Simulation summary

| Formula | Symmetry | System | Functional | Remark | Surface energy per unit area [J m⁻²] |
|---|---|---|---|---|---|
| NbV₂W₃Mo₆ (010) surface | Cmmm | 14.0-Å-thick slab | r2SCAN+SOC | doubtful: it includes the strain energy of another functional's geometry | 3.74 |
| BaAuGa | P213 | (001) surface, 13.8 Å film | PET-OMAD-S (machine-learned potential) | - | 0.66 |
| Co₃Pt₅ (110) surface | P4/mmm | 9.5-Å-thick slab | r2SCAN | doubtful: it includes the strain energy of another functional's geometry | 2.16 |
| LaPdIn | P-62m | (10-10) surface, 6.6 Å film | HSE06 | doubtful: it includes the strain energy of another functional's geometry | 1.08 |